We ran r²SCAN+D3(BJ) on triclinic C14H20MnN2S10 (space group P-1) and found that its formation energy is -0.08 eV atom⁻¹.

We ran DFT (LDA) on MnPd4 (space group P-1) (remark: doubtful: it includes the strain energy of another functional's geometry) and found that its formation energy is -0.05 eV atom⁻¹.

We ran PET-OMAD-S (machine-learned potential) on trigonal Al5 As3 N7 P1 (space group P3m1) and found that its formation energy is -0.54 eV atom⁻¹.

We ran WC on tetragonal strontium cadmium hydride (Sr2CdH6) (space group I4/mmm) and found that its formation energy is -0.46 eV atom⁻¹.

When Ag7Ga (space group Fmmm) is calculated with DFT-HSE06, the formation energy is -0.01 eV atom⁻¹.

We ran DFT-PBEsol on Na2TlBr3 (space group Immm) and found that its formation energy is -1.39 eV atom⁻¹.

We ran DFT-HSE06 on rhombohedral Nb-Co compound NbCo (space group R-3m) and found that its formation energy is 0.14 eV atom⁻¹.

When tetragonal Lu-W-Mo compound Lu2WMo (space group P4mm) is calculated with WC, the formation energy is 0.14 eV atom⁻¹.

When K2PdHg2Cl8 (space group C2/m) is calculated with DFT-HSE06 (remark: doubtful: it includes the strain energy of another functional's geometry), the formation energy is -1.17 eV atom⁻¹.

We ran HSE06+D3(BJ) on trigonal zirconium platinum sulfide (Zr3PtS8) (space group P-3m1) (remark: doubtful: it includes the strain energy of another functional's geometry) and found that its formation energy is -1.49 eV atom⁻¹.

When TaSiC2 (space group Pmm2) is calculated with DFT-PBEsol, the formation energy is 0.43 eV atom⁻¹.

When tetragonal Ta-Tc-Ir-In compound TaTcIrIn (space group P4_2/mmc) is calculated with DFT-r2SCAN, the formation energy is -0.31 eV atom⁻¹.

We ran DFT-r2SCAN on tetragonal Co-Al-Sn compound Co2AlSn (space group I4/mmm) (remark: doubtful: it includes the strain energy of another functional's geometry) and found that its formation energy is -0.15 eV atom⁻¹.

We ran OFR2 on orthorhombic yttrium chromium boride (YCrB4) (space group Cmmm) and found that its formation energy is -0.68 eV atom⁻¹.

When monoclinic copper hafnium selenide (Cu2HfSe3) (space group C2/m) is calculated with DFT-r2SCAN, the formation energy is -0.87 eV atom⁻¹.

We ran DFT (LDA) on orthorhombic cesium thallium copper iodide (CsTlCu2I4) (space group I222) (remark: doubtful: it includes the strain energy of another functional's geometry) and found that its formation energy is -0.73 eV atom⁻¹.

When BeSnPAs (space group Cc) is calculated with DFT-PBEsol, the formation energy is -0.20 eV atom⁻¹.

When trigonal Pb3 Se4 Te2 Zn3 (space group P3m1) is calculated with DFT-PBEsol, the formation energy is -0.36 eV atom⁻¹.

When Au2LiSb (space group P4/mmm) is calculated with DFT-HSE06 (remark: doubtful: it includes the strain energy of another functional's geometry), the formation energy is -0.23 eV atom⁻¹.

We ran DFT-HSE06 on cubic Li-Nb-Ir-In compound LiNbIrIn (space group F-43m) and found that its formation energy is -0.58 eV atom⁻¹.

We ran DFT (LDA) on BaPdLiGa (space group R3m) (remark: doubtful: it includes the strain energy of another functional's geometry) and found that its formation energy is -0.50 eV atom⁻¹.

We ran AM05 on NbNi2Al3 (space group P4/mmm) and found that its formation energy is -0.56 eV atom⁻¹.

When tetragonal Cd1 S2 Se3 Zn4 (space group I-4m2) is calculated with r²SCAN-L, the formation energy is -0.82 eV atom⁻¹.

When Pt5Ni3 (space group Cmmm) (spins ferromagnetic) is calculated with DFT-PBEsol, the formation energy is -0.07 eV atom⁻¹.